First-principles data

O vacancy near the interface of SiO2 with the polar basal-plane faces of 4H-SiC, model 3, 1.9 Å into the amorphous SiO2 from interface 1, the Si face, (0001), of 4H-SiC against SiO2, total charge 0, reaction: Si-Si + H2 → Si-H + H-Si / RPBE + transition-state theory with a kT/h prefactor (remark: one path at one site in one model; the reactants have a lower arrangement; not checked against measurements) / log10 of the ZPE-corrected forward rate constant in s⁻¹ at 125 °C -9.7 / log10 of the ZPE-corrected forward rate constant in s⁻¹ at 400 °C -0.2
SiO2 on strained Si0.5Ge0.5(001), lattice-matched in-plane to Si, Si dangling bond (backed by two Si and one Ge, a centre of the Pb family) near the interface, 0.9 Å into the Si0.5Ge0.5 from interface 1, total charge 0, reaction: Si-H → H in one of that atom's back bonds / HISS + transition-state theory with a kT/h prefactor (remark: one path at one site in one model; the same calculation in HSE06 missed its lab check) / log10 of the ZPE-corrected forward rate constant in s⁻¹ at 125 °C -11.7 / log10 of the ZPE-corrected forward rate constant in s⁻¹ at 400 °C -1.4
a Ge dangling bond (backed by three Ge) near the interface of GeO2 on Ge(001), 1.5 Å into the Ge from interface 2, total charge 0, reaction: Ge• + HF → Ge-F + H / HSE06 + transition-state theory with a kT/h prefactor (remark: one path at one site in one model; the released atom ends up bonded, not free; not checked against measurements) / log10 of the ZPE-corrected forward rate constant in s⁻¹ at 125 °C -5.2 / log10 of the ZPE-corrected forward rate constant in s⁻¹ at 400 °C 2.4 / log10(k_rev/s⁻¹) with zero-point energy correction at 125 °C 8.4 / log10(k_rev/s⁻¹) with zero-point energy correction at 400 °C 10.5
As_2O≡Ga• near Al2O3 on cation-terminated In0.5Ga0.5As(001), 0.5 Å into the In0.5Ga0.5As from interface 1, the upper cation-terminated (001) face of In0.5Ga0.5As against Al2O3, total charge 0, reaction: Ga-H + H2O → Ga-OH + H2 / HISS + transition-state theory with a kT/h prefactor (remark: one path at one site in one model; not checked against measurements) / log10 of the ZPE-corrected forward rate constant in s⁻¹ at 125 °C -1.3 / log10 of the ZPE-corrected forward rate constant in s⁻¹ at 400 °C 4.8
O vacancy near the SiO2/Si0.75Ge0.25(001) interface, with Si0.75Ge0.25 strained to Si, 5.7 Å into the amorphous SiO2 from interface 1, total charge 0, reaction: Si-Si + HCl → Si-Cl + H-Si / r2SCAN+rVV10 + transition-state theory with a kT/h prefactor (remark: one path at one site in one model; an end point may not be fully relaxed; may include a change elsewhere in the stack; more than one step, with one saddle converged; the reactants have a lower arrangement; not checked against measurements) / log10 of the ZPE-corrected forward rate constant in s⁻¹ at 125 °C -3.0 / log10 of the ZPE-corrected forward rate constant in s⁻¹ at 400 °C 3.7
(001) silicon with a SiO2 overlayer, Si dangling bond (backed by three Si, a centre of the Pb family) near the interface, 0.9 Å into the Si from interface 1, total charge 0, reaction: Si-H + H2O → Si-OH + H2 / RPBE + transition-state theory with a kT/h prefactor (remark: one path at one site in one model; the reactants have a lower arrangement; not checked against measurements) / log10 of the ZPE-corrected forward rate constant in s⁻¹ at 125 °C 0.4 / log10 of the ZPE-corrected forward rate constant in s⁻¹ at 400 °C 5.7
near-interface oxygen vacancy in the HfO2/Ga-terminated GaAs(001) stack, 0.1 Å into the GaAs from interface 1, the upper cation-terminated (001) face of GaAs against HfO2, total charge +1, reaction: H in the O vacancy → the vacancy + H on a nearby anion / HSE06 + transition-state theory with a kT/h prefactor (remark: one path at one site in one model; not checked against measurements) / log10 of the ZPE-corrected forward rate constant in s⁻¹ at 125 °C -5.5 / log10 of the ZPE-corrected forward rate constant in s⁻¹ at 400 °C 2.2 / log10(k_rev/s⁻¹) with zero-point energy correction at 125 °C 0.1 / log10(k_rev/s⁻¹) with zero-point energy correction at 400 °C 5.5
ordinary Hf-O bond in the near-interface region of a-HfO2 on a-SiO2, model 2, 0.9 Å into the amorphous HfO2 from interface 1, total charge 0, reaction: among the atoms of Hf-O + H2, a step that breaks Hf-O and H-H and forms Hf-O, Hf-H, Hf-O and O-H / RPBE + transition-state theory with a kT/h prefactor (remark: one path at one site in one model; a more direct path may be much lower; may include a change elsewhere in the stack; not checked against measurements) / log10 of the ZPE-corrected forward rate constant in s⁻¹ at 125 °C 3.9 / log10 of the ZPE-corrected forward rate constant in s⁻¹ at 400 °C 7.8
near-interface V_O, SiO2 on the polar faces of GaN, 1.2 Å into the amorphous SiO2 from interface 1, the Ga face, (0001), of GaN against SiO2, total charge 0, reaction: the O vacancy + H2 → 2 H on its cations / RPBE + transition-state theory with a kT/h prefactor (remark: one path at one site in one model; more than one step, with one saddle converged; not checked against measurements) / log10 of the ZPE-corrected forward rate constant in s⁻¹ at 125 °C -10.4 / log10 of the ZPE-corrected forward rate constant in s⁻¹ at 400 °C -0.6 / log10(k_rev/s⁻¹) with zero-point energy correction at 125 °C -14.0 / log10(k_rev/s⁻¹) with zero-point energy correction at 400 °C -2.8
Si dangling bond back-bonded to three Si atoms near the Al2O3/Si(001) interface, 0.5 Å into the Si from interface 2, the lower (001) face of Si against Al2O3, total charge 0, reaction: Si-H → H in one of that atom's back bonds / HSE06 + transition-state theory with a kT/h prefactor (remark: one path at one site in one model; this method missed its lab check) / log10 of the ZPE-corrected forward rate constant in s⁻¹ at 125 °C -7.9 / log10 of the ZPE-corrected forward rate constant in s⁻¹ at 400 °C 0.8 / log10(k_rev/s⁻¹) with zero-point energy correction at 125 °C 9.7 / log10(k_rev/s⁻¹) with zero-point energy correction at 400 °C 11.2